Q: What does r²SCAN give for Mg2VP3N8 (R3)?
A: The formation energy is -0.88 eV/atom.

Task: estimate the r²SCAN result for ScLuTe₂ (#166).
Answer: ratio of the second-greatest to the greatest of the three principal plasma energies 1, share of sunlight that a flat surface absorbs 47 %, transmittance of daylight through a film 10 nm thick 75 %, plasmonic quality −ε1/ε2 at 532 nm 0.00, reflectance at 532 nm 16 % and contrast of the reflectance between polarisations at 532 nm 2 points

Q: What does HSE give for BiTbO₃ (#161) (remark: 4f moments left out)?
A: The magnetic moment is 0.00 μB/atom.

Task: estimate the LDA result for VHf₃B₈ (101̄4) (#191).
Answer: surface energy 3.18 J/m2

Measurements on GaMn (L1_0, P4/mmm) find a saturation magnetisation of 0.78 T.
Task: estimate the r²SCAN result for L10 GaMn (#123).
Answer: largest atomic moment 3.44 μB, magnetisation 0.00 T, size of the spin polarisation at Fermi level 0.00 % and lead of parallel spins over the best other order -73 meV per magnetic atom

Task: estimate the r2SCAN+U result for HgCu₂Rb₄O₄ (#14).
Answer: formation energy -1.12 eV/atom

Task: estimate the r²SCAN result for W₂TaSi₆ (102) (#139).
Answer: surface energy 2.45 J/m2

Q: What does r2SCAN+U give for the (213) surface of scheelite-type PbWO4 (I41/a)?
A: The surface energy is 0.35 J/m2.

Task: estimate the r²SCAN result for scheelite-type ZrGeO₄.
Answer: shear modulus 98 GPa and Young's modulus 257 GPa

Task: estimate the r²SCAN result for CsHgSbTe3 (Cc).
Answer: magnetic moment 0.00 μB/atom

Q: What does r²SCAN give for TcYB₂ (100) (#62)?
A: The surface energy is 2.37 J/m2.

Q: What does r2SCAN+rVV10 give for Mo₄Te₅Se₃ (#8)?
A: The calculated band gap is 0.97 eV.